GaN(0001), with three Cl for every four top Ga atoms, recoil ejection of N from the surface, kick along the outward normal to the N atom, which has 4 N-Ga bonds to the surface and lies 2.76 Å below the highest atom, 1.05 nm² cell at 0 K, one trajectory after a recoil of 12.44 eV | r2SCAN molecular dynamics | normal translational energy E_n of N at time 4.2 fs 11.04 eV | normal translational energy E_n of N at time 8.77 fs 8.83 eV | normal translational energy E_n of N at time 13.06 fs 6.79 eV | normal translational energy E_n of N at time 19.04 fs 4.75 eV | normal translational energy E_n of N at time 26.53 fs 2.61 eV | normal translational energy E_n of N at time 36.09 fs 1.40 eV
combined attack of H3PO4(aq) and H3O⁺(aq) that cleaves the Si–N bond in silicon nitride modeled as the cluster Si(NHSiH3)F2-NHSiH3, 3 more waters included explicitly, 1 mol dm⁻³ etchant with its components already associated, proceeds associatively | LC-ωPBE-D3(BJ)/SMD//B3LYP-D4 (remark: this method missed its lab check) | ΔG of the reactant complex vs. separated reactants (25 °C) 32.6 kJ/mol | relative Gibbs energy of TS1 (Si-O formation, 25 °C, separated reactants taken as zero) 50.6 kJ/mol | Gibbs free energy of the first intermediate (adduct) relative to the separated reactants at 25 °C 10.6 kJ/mol | relative free energy at 25 °C of the adduct formed as the second intermediate, with the sum of the isolated reactants set to zero -8.4 kJ/mol | ΔG of the product complex vs. separated reactants (25 °C) -47.4 kJ/mol
cubic diamond (carbon), substitutional In atom, defect charge +1, total spin 1, approximate point group C3v | PBEsol on HSE06 geometries | summed spin population Σρ(C) 1.86 electrons | summed spin population Σρ(In) 0.14 electrons
amorphous indium gallium oxide with an atomic In:Ga ratio of 1:2, O atom (bonded to 1 In and 2 Ga; 3.85 Å from the defect) at interstitial H (charge -1; as a hydroxyl; nearest metals Ga at 2.4 Å, In at 2.6 Å, Ga at 2.7 Å, Ga at 2.8 Å and Ga at 3.1 Å) | r²SCAN (remark: such values missed their lab check; a learned potential made the glass; metals trap two of the electrons, and in HSE06 such forms are almost never as stable as charge +1; includes a lasting rearrangement of the glass) | nuclear quadrupole coupling constant C_Q of ¹⁷O 5.18 MHz | η_Q 0.52
reaction SiH3Cl* → SiH2Cl* + H* on Si-terminated CoSi2(111) precovered with 2.7 Me-amd per nm², 1.49 nm² cell, Me-amd: N,N'-dimethylacetamidinate | harmonic transition-state theory on optB88-vdW//rev-vdW-DF2 (remark: the same calculation in rev-vdW-DF2 missed its lab check on clean surfaces' barriers; the layer has a lower arrangement that the search missed; DFT didn't follow the whole path) | lg(k_fwd/s⁻¹) at 200 °C 9.6 | lg(k_fwd/s⁻¹) at 300 °C 10.1 | lg(k_fwd/s⁻¹) at 400 °C 10.4
elementary step *CH3CH(CH3)OH → *CH3C(CH3)OH + *H on Rh(111) in the presence of 1.9 adsorbed MeCp per nm², supercell area of 1.57 nm² | rev-vdW-DF2 (remark: this method missed its lab check on clean surfaces' barriers) | activation energy from the adsorbed reactant 0.79 eV
Si0.5Ge0.5(100)-(2×1), with one Cl on each dimer atom, C atom (in C2H6Ga; bonded to 3 H and Ga; one of 2 alike) of reacted GaMe3 (split into C2H6ClGa (with Cl from the slab, on Cl) and CH3 (on Ge)), coverage 0.82 per nm² | r2SCAN+rVV10 (remark: one random arrangement of the alloy; other products may be lower) | C–H bond length 1.09 angstrom | C–Ga bond length 1.94 angstrom | vertical distance above the highest heavy atom of the adsorbate-free surface 1.8 angstrom
RuSi [Pm-3m], in shear on (110) along [001], other stresses relaxed | r²SCAN (remark: this method missed its lab check; in r2SCAN an instability sets in before the peak) | ideal shear strength τ_max (first peak of true stress vs. strain) 17.1 GPa | ideal-strength-to-shear-modulus ratio 0.227